Computed values

According to PBE, YInSc2Al2N6 (space group C2, #5) (uniaxial [010] strain of -1.6%) has an E_strained − E_unstrained of 3.142 meV/atom and a uniaxial stress (tension positive) of -5.337 GPa.
At the PET-MAD-S 1.6 (machine-learned potential) level, SnPb3Ge4 (space group P3m1, #156) shows a Voigt–Reuss–Hill shear modulus of 21.52 GPa, an isotropic Young's modulus in the Voigt–Reuss–Hill (VRH) scheme of 56.00 GPa, an elastic stiffness coefficient c11 of 80.18 GPa, an elastic stiffness coefficient c12 of 34.88 GPa, an elastic stiffness coefficient c13 of 26.20 GPa and an elastic stiffness coefficient c33 of 87.20 GPa.
According to SevenNet-l3i5 (machine-learned potential), MgZnSn2O6 (space group R3, #146) has a Voigt–Reuss–Hill shear modulus of 56.43 GPa, an isotropic Young's modulus in the Voigt–Reuss–Hill (VRH) scheme of 149.4 GPa, an elastic stiffness coefficient c11 of 264.6 GPa, an elastic stiffness coefficient c12 of 122.7 GPa, an elastic stiffness coefficient c13 of 79.08 GPa and an elastic stiffness coefficient c33 of 202.5 GPa.
At the r2SCAN level, hcp Li (space group P63/mmc) shows a density of electronic states g(E) within roughly 0.2 eV on either side of the Fermi level of 0.454 states/eV per atom and a mean Fermi speed of 8.674 10⁵ m/s.